Calculated properties

compound & space group & system & functional & result \\
\hline
LaCoNiP$_{2}$ & I$\bar{4}$m2, #119 & - & PBEsol+DMFT & max. long-lived d moment (PM state) 0.440 μB; max. instantaneous d moment 1.440 μB; quasiparticle mass enhancement 1.415 \\
D03 Fe$_{3}$Ga & - & point defect W$_{Fe}$ (next to 4 Fe and 4 Ga), 1/24 substitution & PBEsol+DMFT & max. long-lived d moment (PM state) 2.290 μB; max. instantaneous d moment 2.584 μB \\
In2CuMnS4 & I-42m & Tl substituting for In, 1 in 8 & PBEsol+DMFT & max. long-lived d moment (PM state) 4.382 μB; max. instantaneous d moment 4.434 μB \\
(001)-oriented FeNi$_{2}$ surface & I4$_{1}$/amd, #141 & 10.5-Å-thick slab & PBEsol+DMFT & max. long-lived d moment (PM state) 2.809 μB; max. instantaneous d moment 2.924 μB \\
Ti3Ga2O & P4132 & - & PBEsol+DMFT & max. long-lived d moment (PM state) 0.096 μB; max. instantaneous d moment 1.591 μB \\
BaVSnF6 & P1 & neutral F vacancy (site 6 of 6), 27-atom cell & PBEsol+DMFT & max. long-lived d moment (PM state) 3.119 μB; max. instantaneous d moment 3.192 μB \\
(100)-oriented YFeF$_{6}$ surface & C2/m, #12 & 7.9-Å-thick slab & PBEsol+DMFT & max. long-lived d moment (PM state) 4.837 μB; max. instantaneous d moment 4.852 μB \\
MoNi$_{9}$Al$_{2}$ & P4/mmm, #123 & - & PBEsol+DMFT & max. long-lived d moment (PM state) 0.155 μB; max. instantaneous d moment 1.772 μB \\
Pd$_{4}$Ag$_{3}$Te & I4/mmm, #139 & point defect V$_{Ag}$ (q = 0) (14-fold site), supercell of 32 atoms & PBEsol+DMFT & max. long-lived d moment (PM state) 0.023 μB; max. instantaneous d moment 0.625 μB \\
Ni$_{4}$Au$_{2}$Cu$_{2}$Ag & Cm, #8 & - & PBEsol+DMFT & max. long-lived d moment (PM state) 0.395 μB; max. instantaneous d moment 1.009 μB; quasiparticle mass enhancement 2.458 \\
Zr$_{6}$RuTe$_{2}$ & P31m, #157 & - & PBEsol+DMFT & max. long-lived d moment (PM state) 0.056 μB; max. instantaneous d moment 1.518 μB \\
(100)-oriented LaTiAlGe$_{2}$ surface & I$\bar{4}$m2, #119 & 4.1-Å-thick slab & PBEsol+DMFT & max. long-lived d moment (PM state) 0.232 μB; max. instantaneous d moment 1.647 μB \\